{"compound": "Sr₃AlO", "space_group": "Pm3̄m, #221", "system": "on the lattice of Sr3InO", "method": "vdW-DF3-opt2", "density of states within about 0.2 eV of the Fermi level [states/eV per atom]": 1.012}
{"compound": "CuSiO₃", "space_group": "Pmma, #51", "method": "HISS", "remark": "not the ground state", "magnetic moment [μB/atom]": 0.20}
{"compound": "V₃Mo₃Al₂C₄", "space_group": "P3̄m1, #164", "method": "PET-OMat-S (machine-learned potential)", "remark": "without LO-TO splitting", "highest zone-center phonon [cm-1]": 686}
{"compound": "ordered BaS₀.₂Se₀.₈", "space_group": "Immm, #71", "system": "+1.6% uniaxial strain along [010]", "method": "HSE06", "calculated smallest direct gap [eV]": 2.996}
{"compound": "La₂OS₂", "space_group": "P4/nmm, #129", "method": "r²SCAN+D3(BJ)", "formation energy [eV/atom]": -2.97}
{"compound": "In4NP2Sb", "space_group": "P3m1", "method": "MS-PBEl", "density of states within about 0.2 eV of the Fermi level [states/eV per atom]": 0.103}
{"compound": "MgMoAu2", "space_group": "P4/mmm", "method": "PET-OMAD-S (machine-learned potential)", "shear modulus (Hill average) [GPa]": 57.64, "Young's modulus (Hill average) [GPa]": 153.6, "elastic constant C11 [GPa]": 207.4, "elastic constant C12 [GPa]": 114.6, "elastic constant C13 [GPa]": 133.8, "elastic constant C33 [GPa]": 192.7}
{"compound": "In₂Al₅As₆Bi", "space_group": "R3m, #160", "method": "r2SCAN", "formation energy [eV/atom]": -0.43}